At the r²SCAN level, CuTa2B2 [#13] shows a ρ of 13.03 g/cm3, a formation energy with respect to competing phases of 46 meV atom⁻¹, an E_coh of 7.10 eV atom⁻¹ and an electronic density of states at the Fermi level N(EF) of 0.24 per eV per atom.
According to r2SCAN+U+rVV10, CrInBr7 [#2] has a ρ of 4.53 g/cm3 and a formation energy with respect to competing phases of 11 meV atom⁻¹.
According to r2SCAN+U, GaBiCaO4 [#14] (spin-restricted) has a ρ of 5.96 g/cm3.
At the r2SCAN+rVV10 level, MoZrO5 [#20] shows a ρ of 4.70 g/cm3, a formation energy with respect to competing phases of 77 meV atom⁻¹ and an E_coh of 6.50 eV atom⁻¹.
According to r2SCAN+rVV10, Cu3Si2Bi3 [P1] has a ρ of 8.35 g/cm3, a formation energy with respect to competing phases of 77 meV atom⁻¹, an E_coh of 3.67 eV atom⁻¹ and an electronic density of states at the Fermi level N(EF) of 0.20 per eV per atom.
At the r²SCAN level, In2Ge [#156] shows a ρ of 6.38 g/cm3, an E_coh of 2.88 eV atom⁻¹ and an electronic density of states at the Fermi level N(EF) of 0.29 per eV per atom.
According to r2SCAN+rVV10, molybdenum monosulfide (MoS) [#6] has a ρ of 6.13 g/cm3, a formation energy with respect to competing phases of 53 meV atom⁻¹, an E_coh of 5.23 eV atom⁻¹ and an electronic density of states at the Fermi level N(EF) of 0.20 per eV per atom.
According to r2SCAN+rVV10, CrAlScFeTe6 [#11] has a ρ of 5.77 g/cm3, a formation energy with respect to competing phases of 43 meV atom⁻¹, an E_coh of 3.76 eV atom⁻¹ and an electronic density of states at the Fermi level N(EF) of 0.22 per eV per atom.
According to r²SCAN, aluminium phosphate (AlPO4) [#215] has a ρ of 3.62 g/cm3, a formation energy with respect to competing phases of 267 meV atom⁻¹ and an E_coh of 5.65 eV atom⁻¹. As measured, AlPO4 (phase not stated) has a density of 2.57 g/cm³ (single crystal).
At the r²SCAN level, Re10W2C7 [#194] shows a ρ of 17.92 g/cm3, a formation energy with respect to competing phases of 9 meV atom⁻¹, an E_coh of 7.71 eV atom⁻¹ and an electronic density of states at the Fermi level N(EF) of 0.21 per eV per atom.
According to r2SCAN+U, Mg3CuO4 [#65] has a ρ of 4.42 g/cm3 and a formation energy with respect to competing phases of 38 meV atom⁻¹.
At the r²SCAN level, AlGa2InO6 [#14] shows a ρ of 5.66 g/cm3, a formation energy with respect to competing phases of 17 meV atom⁻¹ and an E_coh of 5.19 eV atom⁻¹.
At the r2SCAN+rVV10 level, AlCrGeSe5 [P-1] shows a ρ of 4.45 g/cm3, a formation energy with respect to competing phases of 12 meV atom⁻¹ and an E_coh of 3.82 eV atom⁻¹.
At the r²SCAN level, Ge3O5 [#14] shows a ρ of 5.62 g/cm3, a formation energy with respect to competing phases of 30 meV atom⁻¹ and an E_coh of 4.90 eV atom⁻¹.
At the r2SCAN+U level, FeIn4SbO10 [Pm] shows a ρ of 6.82 g/cm3 and a formation energy with respect to competing phases of 67 meV atom⁻¹.
According to r²SCAN, NiCo4 [#11] has a ρ of 9.22 g/cm3, a formation energy with respect to competing phases of 16 meV atom⁻¹, an E_coh of 4.71 eV atom⁻¹ and an electronic density of states at the Fermi level N(EF) of 0.72 per eV per atom.
According to r²SCAN, WZrB3 [#63] has a ρ of 8.90 g/cm3, a formation energy with respect to competing phases of 588 meV atom⁻¹, an E_coh of 6.65 eV atom⁻¹ and an electronic density of states at the Fermi level N(EF) of 0.32 per eV per atom.
According to r²SCAN, Al6FeCrZrHf3 [#156] has a ρ of 7.32 g/cm3, a formation energy with respect to competing phases of 15 meV atom⁻¹, an E_coh of 4.99 eV atom⁻¹ and an electronic density of states at the Fermi level N(EF) of 0.55 per eV per atom.
At the r2SCAN+rVV10 level, ruthenium diselenide (RuSe2) [#11] shows a ρ of 7.11 g/cm3 and an E_coh of 4.44 eV atom⁻¹. Measurements on RuSe2 (Pa-3) find a cohesive energy of 4.59 eV per atom (heats of formation). Measurements on RuSe2 (pyrite, Pa-3) find a density of 8.25 g/cm³.
According to r²SCAN, Fe9Th2Si [#156] has a ρ of 8.98 g/cm3, a formation energy with respect to competing phases of 83 meV atom⁻¹, an E_coh of 4.94 eV atom⁻¹ and an electronic density of states at the Fermi level N(EF) of 0.58 per eV per atom.
According to r2SCAN+U, titanium monoxide (TiO) [#148] has a ρ of 4.76 g/cm3. In the lab, TiO (NaCl structure, Fm-3m) shows a density of 4.93 g/cm³ (about 16% of lattice sites vacant).
According to r²SCAN, Rh2ZnO5 [#9] has a ρ of 6.89 g/cm3, a formation energy with respect to competing phases of 94 meV atom⁻¹, an E_coh of 4.35 eV atom⁻¹ and an electronic density of states at the Fermi level N(EF) of 0.35 per eV per atom.
At the r2SCAN+U+rVV10 level, VSiF7 [#2] shows a ρ of 2.87 g/cm3 and a formation energy with respect to competing phases of 36 meV atom⁻¹.
At the r2SCAN+rVV10 level, ScS2 [#12] shows a ρ of 2.89 g/cm3 and an E_coh of 5.23 eV atom⁻¹.
According to r²SCAN, IrCu2Sr2O5 [#58] has a ρ of 6.82 g/cm3, a formation energy with respect to competing phases of 61 meV atom⁻¹, an E_coh of 4.92 eV atom⁻¹ and an electronic density of states at the Fermi level N(EF) of 0.14 per eV per atom.
At the r2SCAN+rVV10 level, Ca15CrMn2Bi6N6 [P4/mmm] shows a ρ of 5.35 g/cm3, a formation energy with respect to competing phases of 35 meV atom⁻¹, an E_coh of 4.03 eV atom⁻¹ and an electronic density of states at the Fermi level N(EF) of 0.07 per eV per atom.
According to r2SCAN+rVV10, CuSe [P21/c] has a ρ of 6.35 g/cm3, a formation energy with respect to competing phases of 104 meV atom⁻¹ and an E_coh of 3.50 eV atom⁻¹. Measurements on CuSe (P63/mmc) find a density of 6 g/cm³ and a cohesive energy of 603 kJ/mol (heats of formation).
At the r²SCAN level, MoZrN [#123] shows a ρ of 8.30 g/cm3, an E_coh of 6.65 eV atom⁻¹ and an electronic density of states at the Fermi level N(EF) of 0.313 per eV per atom.
At the r²SCAN level, SrRu3O9 [P-3m1] shows a ρ of 4.79 g/cm3, a formation energy with respect to competing phases of 68 meV atom⁻¹, an E_coh of 4.92 eV atom⁻¹ and an electronic density of states at the Fermi level N(EF) of 0.39 per eV per atom.
At the r2SCAN+U level, GaNiO3 [#33] shows a ρ of 5.95 g/cm3 and a formation energy with respect to competing phases of 108 meV atom⁻¹.
At the r2SCAN+rVV10 level, NaH3SSe [#12] shows a ρ of 1.66 g/cm3, a formation energy with respect to competing phases of 54 meV atom⁻¹ and an E_coh of 2.71 eV atom⁻¹.
At the r2SCAN+U level, ditungsten pentoxide (W2O5) [#15] shows a ρ of 9.04 g/cm3 and a formation energy with respect to competing phases of 58 meV atom⁻¹.